First-principles data

rutile GeO2 (P42/mnm), W on Ge's site, charge +2, no free-carrier scattering, averaged over directions; r2SCAN + T-matrix and Boltzmann transport (remark: this method missed its lab check on dopants that give free carriers; the defect's scattering is probably a little low); phononic thermal conductivity at 300 K with 1 × 10¹⁷ defects per cubic centimeter: 53.4 W/mK; phonon thermal conductivity at 300 K and a defect density of 1 × 10¹⁸ cm⁻³: 52.9 W/mK; lattice thermal conductivity at 300 K for a defect concentration of 1 × 10¹⁹ cm⁻³: 49.6 W/mK; lattice contribution to the thermal conductivity at 300 K with 1 × 10²⁰ defects per cm³: 35.7 W/mK; lattice part of the thermal conductivity at 300 K with 1 × 10²¹ defects per cm³: 15.4 W/mK
IGZO (R3m, #160), scandium incorporated on the indium sublattice (Sc_In), modeled as ordered, uncharged defects at 1E20/cm³; HSE06 (partly with r2SCAN force constants) + T-matrix and Boltzmann transport (remark: the same calculation in r2SCAN missed its lab check; the real, disordered material conducts heat much less well); κ_L ∥ c at 300 K: 17.1 W/mK
α-aluminium oxide (R-3c, #167), platinum incorporated on the aluminum sublattice (Pt_Al), charge state -3, off-center Pt, free-carrier scattering neglected, defect concentration 1×10²⁰ cm⁻³, directionally averaged; r2SCAN + T-matrix and Boltzmann transport (remark: this method missed its lab check on dopants that give free carriers; may not be converged in the phonon mesh); lattice thermal conductivity at 300 K with defect scattering from the mass difference only: 27.7 W/mK
bixbyite indium sesquioxide, nitrogen incorporated on the oxygen sublattice (N_O), [defect] = 1×10²⁰ cm⁻³, q = -1, ignoring scattering from mobile carriers; r2SCAN + T-matrix and Boltzmann transport (remark: this method missed its lab check on dopants that give free carriers; the defect's scattering is probably a little low); κ_ph at 300 K for a 20 nm phonon-boundary scattering length: 3.75 W/mK; κ_ph at 300 K for a 100 nm phonon-boundary scattering length: 6.31 W/mK; κ_ph at 300 K for a 1000 nm phonon-boundary scattering length: 10.6 W/mK
β-gallia, gadolinium incorporated on the gallium sublattice (Gd_Ga), charge-neutral defects at octahedral gallium sites, mean over crystal directions; r2SCAN + T-matrix and Boltzmann transport (remark: this method missed its lab check); phononic thermal conductivity at 300 K with 1 × 10¹⁷ defects per cubic centimeter: 18.7 W/mK; phonon thermal conductivity at 300 K and a defect density of 1 × 10¹⁸ cm⁻³: 18.6 W/mK; lattice thermal conductivity at 300 K for a defect concentration of 1 × 10¹⁹ cm⁻³: 17.5 W/mK; lattice contribution to the thermal conductivity at 300 K with 1 × 10²⁰ defects per cm³: 13.4 W/mK; lattice part of the thermal conductivity at 300 K with 1 × 10²¹ defects per cm³: 6.92 W/mK
monoclinic zirconium oxide, nickel interstitial (Ni_i), charge state +2, free-carrier scattering neglected, defect concentration 1 × 10²⁰ cm⁻³, directionally averaged; PBEsol (partly with r2SCAN force constants) + T-matrix and Boltzmann transport (remark: the same calculation in r2SCAN missed its lab check on dopants that give free carriers; the defect's scattering is probably a little low; the host's anharmonic force constants fit less well than usual); κ_ph at 300 K for a 20 nm phonon-boundary scattering length: 4.61 W/mK; κ_ph at 300 K for a 100 nm phonon-boundary scattering length: 6.64 W/mK; κ_ph at 300 K for a 1000 nm phonon-boundary scattering length: 8.68 W/mK
cubic indium monophosphide (F-43m, #216), carbon interstitial (C_i), [defect] = 1×10²⁰ cm⁻³, q = +2, ignoring scattering from mobile carriers; r2SCAN + T-matrix and Boltzmann transport (remark: this method missed its lab check on dopants that give free carriers; the defect's scattering is probably a little low); LTC at 300 K with the defect modelled as massless and altering only the interatomic force constants: 14.8 W/mK
boron nitride (F-43m, #216), iron interstitial (Fe_i), q = -1, 1 unpaired spin, defect density 1e20 cm⁻³, without phonon-carrier scattering; HSE06 (partly with r2SCAN force constants) + T-matrix and Boltzmann transport (remark: the same calculation in r2SCAN missed its lab check on dopants that give free carriers; the defect's scattering is probably a little low; leaves out scattering by the defect's spin or reorientation; may not be converged in the phonon mesh; from a small supercell, whose images affect the defect strongly); κ_ph at 300 K for a 20 nm phonon-boundary scattering length: 48.2 W/mK; κ_ph at 300 K for a 100 nm phonon-boundary scattering length: 96.4 W/mK; κ_ph at 300 K for a 1000 nm phonon-boundary scattering length: 146 W/mK
zincblende indium monoarsenide (F-43m, #216), chromium incorporated on the indium sublattice (Cr_In), q = +1, S = 2/2, without phonon–carrier scattering, n_def = 1×10²⁰ cm⁻³; PBEsol (partly with r2SCAN force constants) + T-matrix and Boltzmann transport (remark: the same calculation in r2SCAN missed its lab check on dopants that give free carriers; the defect's scattering is probably a little low; leaves out scattering by the defect's spin or reorientation; the host's gap nearly or wholly closes in this functional; sensitive to a small gap between the defect's levels); κ_ph at 300 K for a 20 nm phonon-boundary scattering length: 2.60 W/mK; κ_ph at 300 K for a 100 nm phonon-boundary scattering length: 5.01 W/mK; κ_ph at 300 K for a 1000 nm phonon-boundary scattering length: 9.17 W/mK
w-aluminium nitride, molybdenum incorporated on the aluminum sublattice (Mo_Al), q = -1, S = 4/2, without phonon–carrier scattering, n_def = 1×10²⁰ cm⁻³; PBEsol (partly with r2SCAN force constants) + T-matrix and Boltzmann transport (remark: the same calculation in r2SCAN missed its lab check on dopants that give free carriers; the defect's scattering is probably a little low; leaves out scattering by the defect's spin or reorientation; rough, as an atom is too loosely held to be harmonic; rough, as its distortion may be an artifact of one k-point); in-plane (⊥ c) lattice thermal conductivity at 300 K: 93.1 W/mK; κ_L ∥ c at 300 K: 101 W/mK
4H-carborundum, calcium incorporated on the carbon sublattice (Ca_C), 4H polytype, off-center Ca on the hexagonal C site, charge state +2, free-carrier scattering neglected, defect concentration 1×10²⁰ cm⁻³, directionally averaged; HSE06 (partly with r2SCAN force constants) + T-matrix and Boltzmann transport (remark: the same calculation in r2SCAN missed its lab check on dopants that give free carriers; the defect's scattering is probably a little low; may not be converged in the phonon mesh; rough, as its electronic state depends on the k-points); κ_ph at 300 K for a 20 nm phonon-boundary scattering length: 22.3 W/mK; κ_ph at 300 K for a 100 nm phonon-boundary scattering length: 42.0 W/mK; κ_ph at 300 K for a 1000 nm phonon-boundary scattering length: 65.8 W/mK
beta-trisilicon tetranitride, gold interstitial (Au_i), charge state +1, free-carrier scattering neglected, defect concentration 1 × 10²⁰ cm⁻³, directionally averaged; HSE06 (partly with r2SCAN force constants) + T-matrix and Boltzmann transport (remark: the same calculation in r2SCAN missed its lab check on dopants that give free carriers; the defect's scattering is probably a little low; this method makes the pure crystal's conductivity far too high); κ_ph at 300 K for a 20 nm phonon-boundary scattering length: 22.9 W/mK; κ_ph at 300 K for a 100 nm phonon-boundary scattering length: 53.5 W/mK; κ_ph at 300 K for a 1000 nm phonon-boundary scattering length: 92.0 W/mK
zinc-blende BP (F-43m), interstitial Cl, charge +1, no free-carrier scattering, 1e20 defects/cm³; HSE06 (partly with r2SCAN force constants) + T-matrix and Boltzmann transport (remark: the same calculation in r2SCAN missed its lab check on dopants that give free carriers; from a small supercell, whose images affect the defect strongly); LTC at 300 K with the defect modelled as massless and altering only the interatomic force constants: 267 W/mK
cubic diamond (carbon), rhenium at a substitutional site (Re_C), q = +1, S = 2/2, without phonon–carrier scattering, n_def = 1×10²⁰ cm⁻³; r2SCAN + T-matrix and Boltzmann transport (remark: this method missed its lab check on dopants that give free carriers; leaves out scattering by the defect's spin or reorientation); κ_ph at 300 K for a 20 nm phonon-boundary scattering length: 60.8 W/mK; κ_ph at 300 K for a 100 nm phonon-boundary scattering length: 158 W/mK; κ_ph at 300 K for a 1000 nm phonon-boundary scattering length: 280 W/mK
cubic gallium(III) antimonide, tin incorporated on the antimony sublattice (Sn_Sb), charge state -1, free-carrier scattering neglected; PBEsol (partly with r2SCAN force constants) + T-matrix and Boltzmann transport (remark: the same calculation in r2SCAN missed its lab check on dopants that give free carriers; the defect's scattering is probably a little low; the host's gap nearly or wholly closes in this functional); phononic thermal conductivity at 300 K with 1 × 10¹⁷ defects per cubic centimeter: 29.9 W/mK; phonon thermal conductivity at 300 K and a defect density of 1 × 10¹⁸ cm⁻³: 29.9 W/mK; lattice thermal conductivity at 300 K for a defect concentration of 1 × 10¹⁹ cm⁻³: 29.4 W/mK; lattice contribution to the thermal conductivity at 300 K with 1 × 10²⁰ defects per cm³: 26.0 W/mK; lattice part of the thermal conductivity at 300 K with 1 × 10²¹ defects per cm³: 16.7 W/mK
cubic zinc telluride, carbon incorporated on the tellurium sublattice (C_Te), charge state -2, free-carrier scattering neglected; HSE06 (partly with r2SCAN force constants) + T-matrix and Boltzmann transport (remark: the same calculation in r2SCAN missed its lab check on dopants that give free carriers; the defect's scattering is probably a little low); phononic thermal conductivity at 300 K with 1 × 10¹⁷ defects per cubic centimeter: 17.9 W/mK; phonon thermal conductivity at 300 K and a defect density of 1 × 10¹⁸ cm⁻³: 17.8 W/mK; lattice thermal conductivity at 300 K for a defect concentration of 1 × 10¹⁹ cm⁻³: 16.7 W/mK; lattice contribution to the thermal conductivity at 300 K with 1 × 10²⁰ defects per cm³: 11.6 W/mK; lattice part of the thermal conductivity at 300 K with 1 × 10²¹ defects per cm³: 4.51 W/mK